Calculated properties

When the point defect V_{O} in yttrium scandate (YScO3) (Pnma, no. 62) (Wyckoff position 8d at (0.19, 0.57, 0.69)) is calculated with r2SCAN with HSE06 band edges (remark: further charges may be stable), the N_unpaired (q = +2) is 0.00, the N_unpaired (q = +1) is 1, the N_unpaired (q = 0) is 0.00, the N_unpaired (q = -1) is 1 and the N_unpaired (q = -2) is 0.00.
We ran r2SCAN with HSE06 band edges on Zn on Be's site in BeZnGe2As4 (I-4) (in the growth that favours it most) and found that its E_form at the VBM (q = 0) is 0.04 eV.
We ran r2SCAN on the (N_{O} + Cl_{O}) complex in β-gallium oxide (C2/m, no. 12) and found that its (+2/+1) defect level above the top of the valence band is 0.23 eV and its (+1/0) defect level above the top of the valence band is 1.09 eV.
When a B3 Ba3 In1 O9(31-42) slab (R-3, no. 148) (terminated by Ba (out of Ba3B3O3), with O, a half-occupied layer of O, a half-occupied layer of O, Ba2B3O3 (out of Ba3B3O3) and 3 O beneath, from the bulk band edges) is calculated with HSE06, the electron affinity is 0.64 eV.
When S on C's site next to S on C's site in C (Fd-3m) is calculated with HSE06 (remark: S_C–S_C(+3) may not be converged), the (+3/+2) defect level above the top of the valence band is 0.19 eV and the (+3/+2) defect level below the bottom of the conduction band is 5.11 eV.
When the (001) surface of YMnSe3 (Pnma) (ending in Se over Y) is calculated with r2SCAN, the tensile surface stress τ averaged over in-plane directions is 0.6 N/m.
We ran r2SCAN+rVV10 on NbAsO4 (P-1) and found that its geometric thickness of one layer (without vdW radii) is 4.13 Å, its interlayer distance in the bulk crystal is 6.35 Å and its distance of closest approach between atoms of different layers is 3.27 Å.
When V on Ga's site in Ga2Si2O7 (P21/c) is calculated with r2SCAN with HSE06 band edges, the FWHM at 300 K of the luminescence from hole capture by a centre of charge 0 is 0.77 eV.
When N on S's site in Sr2ScGaS5 (Cmc21) (site 4a at 0 0.05 0.64) is calculated with HSE06, the acceptor ionization energy (0/-1) is 0.88 eV and the (0/-1) defect level below the bottom of the conduction band is 2.05 eV.
When the (110) surface of Mg3Mo2Al18 (Fd-3m) (ending in Mg2MoAl3 (out of Mg2MoAl4) over 3 Al and, on the other side, ending in Al (out of Mg2MoAl4) over 3 Al) is calculated with r2SCAN, the averaged surface energy E_surf is 1.25 J m-2 and the tensile surface stress averaged over both faces and all in-plane directions is 1.7 N/m.
When Ba4 Cu1 (Cmce, no. 64) is calculated with r2SCAN+rVV10, the net spin moment is 0.11 μB/atom.
When a hexagonal diplatinum silicide(10-10) slab (Pt-terminated, with Si beneath) is calculated with r2SCAN, the shift of the outer Pt atoms toward the vacuum, relative to the slab midplane is -0.15 Å.
We ran r2SCAN on a κ-Zr9Mo4B(10-11) slab (terminated by a half-occupied layer of Mo, with Zr beneath) and found that its shift of the outer Mo atoms toward the vacuum, relative to the slab midplane is -0.21 Å.
When the dilute limit of Si doping in CuAu-I-type platinum manganese is calculated with r2SCAN (remark: it replaces Mn; with a chemical potential of -1.23 eV for the replaced atom), the ΔH_sol (elemental solute reference) is -0.16 eV.
We ran r2SCAN+rVV10 on a Bi5 In1 La2(010) slab (Cmmm, no. 65) (InBi3-terminated, with La beneath) and found that its E_vac − EF is 4.42 eV.
We ran r2SCAN with HSE06 band edges on lithium hexathiohypodiphosphate (Li4P2S6) (P-3m1, no. 164) and found that its p-type pinning level above the valence band edge is -0.05 eV and its n-type doping limit (E_CBM − EF) is 1.40 eV.
We ran HSE06 on Si on Ge's site next to Si on Ge's site in diamond-cubic Ge (Fd-3m) and found that its binding energy (positive means attraction) for EF at the VBM is 0.00 eV, its binding energy (positive means attraction) for EF at midgap is 0.00 eV, its binding energy (positive means attraction) for EF at the CBM is 0.00 eV and its binding energy (positive means attraction) for neutral defects is 0.00 eV.
When a Ni1 O6 Ru1 Sr1(021) slab (C2, no. 5) (terminated by 2 O, with Ru beneath, from the bulk band edges) is calculated with HSE06, the E_vac − E_VBM is 6.56 eV.
We ran r2SCAN with HSE06 band edges on the point defect Ti_{Nb} in lithium orthoniobate (Li3NbO4) (I-43m, no. 217) (remark: further charges may be stable) and found that its (+2/+1) defect level above the top of the valence band is 0.85 eV, its (+2/+1) defect level below the bottom of the conduction band is 4.66 eV, its (+1/-1) defect level above the top of the valence band is 1.20 eV and its (+1/-1) defect level below the bottom of the conduction band is 4.31 eV.
When the (001) surface of SrMnRuAs2 (I-4m2) (ending in half a plane of Sr over As) is calculated with r2SCAN, the tensile surface stress τ averaged over in-plane directions is 0.9 N/m.
When Sn2SeS (R3m) is calculated with r2SCAN+rVV10, the Sn–S nearest-neighbor distance is 2.68 Å and the Sn–Se nearest-neighbor distance is 2.76 Å.
When the point defect Ge_{Sb} in half-Heusler TmPtSb (under the most favorable growth conditions for the defect) is calculated with r2SCAN with HSE06 band edges, the formation energy with the Fermi level at midgap is 0.06 eV.
When the point defect Al_{Si} in LiGaSi2O6 clinopyroxene (C2/c, no. 15) is calculated with r2SCAN with HSE06 band edges (remark: The perfect crystal gains by a distortion that a defect or a carrier set off in another calculation, so it is probably unstable at 0 K, and these numbers are for the undistorted form), the N_unpaired (q = +2) is 1, the N_unpaired (q = +1) is 0.00, the N_unpaired (q = 0) is 1 and the N_unpaired (q = -1) is 0.00.
When Te on Sb's site in CuScSb2S5 (Cmc21) (site 4a at 0 0.41 0.19, in the growth that favours it most) is calculated with r2SCAN+rVV10 with HSE06 band edges, the E_form at the VBM (q = +1) is 0.86 eV and the E_form at the VBM (q = -1) is 2.75 eV.